conversion of adsorbed CH₂C(CH)CH₂ and adsorbed oxygen into adsorbed CH₂C(C)CH₂ and adsorbed OH on Ru(0001) by r²SCAN+rVV10//rev-vdW-DF2 (remark: the same calculation in rev-vdW-DF2 missed its lab check) => activation barrier from the separately adsorbed reactants 1.59 eV
conversion of adsorbed Mo(OH)Cl₃ and adsorbed hydrogen into adsorbed MoCl₃ and adsorbed H₂O on Mo(110) by r²SCAN+rVV10//rev-vdW-DF2 (remark: the same calculation in rev-vdW-DF2 missed its lab check; only an estimate, as no saddle converged; further bonds break past the saddle; the top lies below the separated reactants or products) => activation barrier from the separately adsorbed reactants 1.82 eV